{"compound": "BaSrTi2O6", "space_group": "P4mm", "system": "neutral Ti vacancy (5-fold site), 30-atom cell", "method": "RPBE", "remark": "doubtful: the moment doesn't fit the electron count, so bands are partly filled on this k-mesh", "calculated largest spacing between adjacent energy levels near the Fermi level [eV]": 1.255, "calculated energy separation between the highest filled and lowest empty states [eV]": 0.000, "experiment": "Ba0.5Sr0.5TiO3 (alloy, Pm-3m): optical gap 3.96 eV (film)"}
{"compound": "Li4Zn4As3P", "space_group": "P-43m", "method": "MACE-MPA-0 (machine-learned potential)", "VRH shear modulus G [GPa]": 35.70, "VRH Young's modulus [GPa]": 90.12, "Γ-point frequency of the computational cell's topmost phonon branch [cm⁻¹]": 333.9, "ΔH_mix relative to LiZnP (F-43m) and LiZnAs (F-43m) [meV atom⁻¹]": 1.286, "Hill-averaged Poisson ratio": 0.262, "longitudinal wave speed c_L in a polycrystal [km/s]": 5.045}
{"compound": "hexagonal ScCd3", "space_group": "P63/mmc", "system": "neutral cadmium antisite on the scandium site (Cd_Sc), 24-atom cell", "method": "r²SCAN", "D(E) averaged from about 0.4 eV below to about 0.4 eV above E_F [states/eV per atom]": 0.507}
{"compound": "β-silicon nitride", "space_group": "P63/m", "system": "sulfur incorporated on the nitrogen sublattice (S_N) (site 1 of 2), 1 in 16", "method": "GFN1-xTB (tight binding)", "remark": "doubtful", "calculated largest spacing between adjacent energy levels near the Fermi level [eV]": 2.655, "experiment": "undoped Si3N4 (amorphous): band gap 5.0 eV (stoichiometric)"}